Calculated properties

tetragonal sodium niobate (space group P4/mbm) by r²SCAN (remark: doubtful: it includes the strain energy of another functional's geometry) → formation energy per atom -2.75 eV per atom [lab value: NaNbO3 (Pbcm): formation enthalpy = -1315.9 kJ/mol (298 K)]
BiSbSe3 (space group R3m), two-dimensional crystal, 1 ML by r2SCAN+D3(BJ) (remark: doubtful) → E_vac − E_CBM 4.83 eV